First-principles data

MACE-MPA-0 (machine-learned potential) run on L10 PdPt finished: V/N = 15 Å³ per atom
r2SCAN+rVV10 run on Sr (Im-3m), (001) surface, 16.3 Å film (remark: doubtful) finished: near-Fermi-level density of states (DOS, window half-width ≈ 0.2 eV) = 1.685 states/eV per atom
MACE-MPA-0 (machine-learned potential) run on Sn3Ge3P7N (P-6) (remark: doubtful: the cell and its end members may not have kept one structure) finished: mixing enthalpy with respect to P-6 Sn3Ge3N8 and P-6 Sn3Ge3P8 = -10.96 meV per atom
PBE run on cadmium tin molybdenum oxide CdSnMoO6 (P312), (11-20) face, 10.7 Å film finished: average nearest-neighbor distance = 1.933 Å, separation of the film's two opposite outermost atomic planes = 10.25 Å, shortest interatomic distance = 1.761 Å
MS2 run on WGeSi (I4mm), Sn on the Ge site, 1 in 9 (remark: doubtful: it includes the strain energy of another functional's geometry) finished: energy of substitution = 1.1 eV
TPSS run on W-Au compound WAu3 (Fm-3m) (remark: doubtful: the cell and its end members may not have kept one structure) finished: mixing energy relative to W and Au in the Im-3m structure = 524.0 meV per atom
PBEsol run on lanthanum yttrium tantalum oxide La3Y3Ta2O14 (Pm) finished: formation energy per atom = -3.5 eV atom⁻¹
LDA run on GaAlAs2 (Pmn21), (100) surface, 8.0 Å film finished: VBM depth below vacuum = 5.4 eV
HSE06 run on Mg2SnSiN4 (I-4) finished: calculated minimum direct energy gap = 3.713 eV
AM05 run on cesium oxide CsO2 (I4/mmm), neutral O interstitial, under -2% of biaxial strain in the (001) plane, 24-atom cell finished: near-Fermi-level density of states (DOS, window half-width ≈ 0.4 eV) = 1.177 states/eV per atom
r²SCAN run on alpha-Sr2VO4 (I4/mmm) finished: magnetization M = 0.1 Bohr magnetons per atom
r²SCAN run on lanthanum titanium germanide LaTiGe2 (Cmcm), (001) face, 10.4 Å film (remark: doubtful: it includes the strain energy of another functional's geometry) finished: surface energy = 1.4 J/m^2
PBEsol+U run on strontium titanium tin oxide Sr2TiSnO6 (I4/m), (100) face, 8.4 Å film (remark: doubtful: it includes the strain energy of another functional's geometry) finished: surface energy = 1.3 J/m^2
PBEsol run on SnGe9Si2 (P3m1), neutral Sn-on-Ge antisite (site 5 of 9), 36-atom cell finished: average outward breathing displacement of the defect's nearest neighbours = 0.132 Å, maximum change in position of a host atom = 0.133 Å
PBEsol run on Fe, slab cut parallel to the (0001) plane, about 10 Å thick, with Cu for the outermost Fe (remark: doubtful) finished: work function φ = 5.1 eV
r²SCAN run on B19 WIr(100), 11.1 Å film finished: calculated E_gap = 0.0 eV
r²SCAN run on fluorite-type Al2Cu (Fm-3m), Ge substituting for Al, 6.25% Ge finished: length of lattice vector a = 5.729 Å, doped-site bond distance d_avg, averaged over the 4 nearest neighbours = 2.475 Å, per-atom volume change ΔV/V_0 = -0.202 %
PET-OMAD-S (machine-learned potential) run on yttrium scandium indium nitride YSc2InN4 (I-4m2), (100) face, 4.6 Å film finished: surface energy = 1.0 J/m^2
PBE run on aluminum tantalum oxide AlTaO4 (C2/m), (110) face, 3.6 Å film finished: calculated E_gap = 4.2 eV
PET-OMat-S (machine-learned potential) run on PtPdNi2SiGe3 (Pm) finished: incompressibility = 136 GPa
PBE+D3(BJ) run on hafnium tin sulfide HfSn3S8 (Cm), Bi on the Sn site (site 3 of 3), 1 in 6 (remark: doubtful: it relaxed to a cell whose proportions differ from the given one's by over 8%) finished: energy of substitution = 1.3 eV
PET-OMat-S (machine-learned potential) run on molybdenum rhenium sulfide Mo3ReS8 (Pmm2), neutral S-on-Mo antisite defect (site 3 of 3), 24-atom cell, from the pure elements (remark: doubtful: it includes the strain energy of another functional's geometry) finished: formation energy E_f = 6.0 eV
PBEsol run on CuAu-type CuGaSe2 (remark: doubtful) finished: modulus of rigidity (Hill average) = 29.14 GPa, VRH Young's modulus = 76.91 GPa, single-crystal elastic constant C11 = 114.7 GPa, single-crystal elastic constant C12 = 39.10 GPa, single-crystal elastic constant C13 = 58.93 GPa, single-crystal elastic constant C33 = 96.69 GPa
PET-OMAD-S+D3(BJ) (machine-learned potential) run on WSeTe (P-6m2), Bi on the Se site, 1 in 8 finished: energy of substitution = 1.8 eV